## monoclinic hafnium dioxide (space group P2_1/c, monoclinic), Br dopant on an O site, 3-coordinate O site, mean O–Hf bond length 2.08 Å, spin-only moments 1 μB (charge +2) and 0 μB (charge +1)
HSE06 + one-dimensional multiphonon theory results
remark: it has rearranged away from the named sites; one charge is never the lowest (negative U); the host also self-traps holes; from an extrapolated curve; such values missed their lab check badly, and real capture can be far faster
direct nonradiative multiphonon hole capture cross section at T = 300 K, initial charge state +1: 5e-18 cm²
direct nonradiative multiphonon hole capture cross section at T = 150 K, initial charge state +1: 3.3e-19 cm²
direct nonradiative multiphonon hole capture cross section at T = 450 K, initial charge state +1: 1.7e-17 cm²
direct multiphonon rate coefficient for hole capture at T = 300 K into the defect with initial charge q = +1: 3.3e-11 cm³/s
Ea(σp) near 300 K, q = +1 before capture: 0.09 eV

## Si (elemental silicon), defect pair of a substitutional Au dopant and the F interstitial, net spin moment: 0 μB for charge +2, 1 μB for charge +1
HISS + one-dimensional multiphonon theory with HSE06 coupling results
remark: it has rearranged away from the named sites; such values missed their lab check badly, and real capture can be far faster
direct nonradiative multiphonon hole capture cross section at T = 300 K, initial charge state +1: 1.8e-16 cm²

## wurtzite GaN (space group P63mc), interstitial Rh, net spin 1 μB at charge 0 and 0 μB at charge -1, in a metastable form at charge 0
r2SCAN + one-dimensional multiphonon theory with HSE06 coupling results
remark: other routes probably dominate; such values missed their lab check badly, and real capture can be far faster
electron-capture cross section of the 0 charge state at 300 K, direct multiphonon process: 8.2e-18 cm²

## 4H-carborundum, Rh dopant on a Si site, at the h site of Si, total magnetic moment 0 μ_B for q = +1 and 1 μ_B for q = 0
HISS + one-dimensional multiphonon theory with HSE06 coupling results
remark: from an extrapolated curve; other routes probably dominate; such values missed their lab check badly, and real capture can be far faster
electron-capture cross section of the +1 charge state at 300 K, direct multiphonon process: 6.9e-22 cm²

## beta-trisilicon tetranitride, Ir interstitial, N↑ − N↓ equivalent to 1 μB at q = -2 and 0 μB at q = -3, higher-lying local minimum at q = -2
DD-r2SCAN + one-dimensional multiphonon theory with HSE06 coupling results
remark: one charge is never the lowest (negative U); the repulsion is overstated; depends on where the coupling is taken; such values missed their lab check badly, and real capture can be far faster
electron-capture cross section of the -2 charge state at 300 K, direct multiphonon process: 1e-23 cm²

## C (space group Fd-3m), vacancy of C, net spin 1 μB at charge +1 and 0 μB at charge 0
HSE06 + one-dimensional multiphonon theory results
remark: the spin is unsure; may be a broken-symmetry spin state; other routes probably dominate; such values missed their lab check badly, and real capture can be far faster
direct nonradiative multiphonon hole capture cross section at T = 300 K, initial charge state 0: 1.1e-18 cm²
direct nonradiative multiphonon hole capture cross section at T = 150 K, initial charge state 0: 1.4e-18 cm²
direct nonradiative multiphonon hole capture cross section at T = 450 K, initial charge state 0: 1.3e-18 cm²
direct multiphonon rate coefficient for hole capture at T = 300 K into the defect with initial charge q = 0: 1.7e-11 cm³/s
Ea(σp) near 300 K, q = 0 before capture: 0.00 eV

## beta-gallia, N interstitial, N↑ − N↓ equivalent to 0 μB at q = +3 and 1 μB at q = +2, higher-lying local minimum at q = +3
r2SCAN + one-dimensional multiphonon theory with HSE06 coupling results
remark: the same atoms are lower as another defect; from an extrapolated curve; other routes probably dominate; depends on where the coupling is taken; such values missed their lab check badly, and real capture can be far faster
electron-capture cross section of the +3 charge state at 300 K, direct multiphonon process: 2e-16 cm²

## InGaZnO4 (indium gallium zinc oxide) (space group P2/m, monoclinic), Cr dopant on a Ga site, ordered-cation model, N↑ − N↓ equivalent to 1 μB at q = +2 and 2 μB at q = +1
HISS + one-dimensional multiphonon theory with HSE06 coupling results
remark: other routes probably dominate; such values missed their lab check badly, and real capture can be far faster
direct nonradiative multiphonon hole capture cross section at T = 300 K, initial charge state +1: 2.6e-22 cm²

## alpha-quartz silicon dioxide (space group P3_221, trigonal), Pt interstitial, net spin moment: 1 μB for charge +1, 0 μB for charge 0
HSE06 + one-dimensional multiphonon theory results
remark: depends on where the coupling is taken; such values missed their lab check badly, and real capture can be far faster
direct nonradiative multiphonon hole capture cross section at T = 300 K, initial charge state 0: 5.2e-22 cm²
direct nonradiative multiphonon hole capture cross section at T = 150 K, initial charge state 0: 2e-22 cm²
direct nonradiative multiphonon hole capture cross section at T = 450 K, initial charge state 0: 1.6e-21 cm²
direct multiphonon rate coefficient for hole capture at T = 300 K into the defect with initial charge q = 0: 3e-15 cm³/s
Ea(σp) near 300 K, q = 0 before capture: 0.06 eV